Simulation summary

NaLiZnSe2 (P3m1, no. 156)
functional: SCAN+rVV10
enthalpy of formation: -1.14 eV atom⁻¹

W2VSi2Ge (Cmmm, no. 65)
functional: GGA-PBEsol
lowest zone-center optical phonon frequency (negative if imaginary): -123.3 cm^-1